Calculated properties

formula & space group & theory & bulk modulus −V(∂P/∂V) [GPa] \\
\hline
NaScF4 & P31 & DFT-r2SCAN & 66.0 \\